Simulation summary

CF3COOH adsorbed on an amorphous SiO2 surface carrying 4.1 F per nm², not dissociated, surface concentration 0.69E14 cm-2 by r²SCAN+rVV10 (remark: one small patch, and a learned potential made the glass; the surface is metastable, as it has a lower form) -> distortion energy of the surface on adsorption 0.04 eV, adsorbate strain energy (distortion/interaction analysis) 0.04 eV, adsorbate-surface interaction energy relative to the deformed fragments -0.71 eV, nonlocal vdW term of the adsorption energy -0.37 eV